crystal; symmetry; case; functional; largest screened d-shell local moment in the paramagnetic phase [Bohr magnetons]; maximum equal-time d-shell moment [Bohr magnetons]; QP mass enhancement
PtNi2; Cmcm; (010) slab, d_slab = 11.0 Å; PBEsol+DMFT; 0.601; 1.070; 2.193